At the PBE level, a neutral Mn-on-Si antisite in MoMn2Si in Fm-3m (32-atom cell, from the pure elements) (remark: doubtful: it includes the strain energy of another functional's geometry) shows a defect formation energy of 1.1 eV.
According to RPBE, the (111) surface of L12 AgPt3 in Pm-3m (4.5 Å film) has a density of states within about 0.2 eV of the Fermi level of 1.242 states/eV per atom.